DFT results

free-standing (111) slab of monoclinic (P21/c) Hf0.5Zr0.5O2 with 3 cation layers, Hf and Zr in alternate planes, with 4 × (O replaced by 2 F) on each face per 49 Å² cell by r²SCAN+rVV10 (remark: not checked against measurements) => surface stress fxx (x along the 7.29 Å cell edge, tensile > 0) -0.01 N/m, surface stress σs perpendicular to the 7.29 Å cell vector (negative if compressive) 1.43 N/m, magnitude of the surface shear stress along the 7.29 Å cell edge 0.87 N/m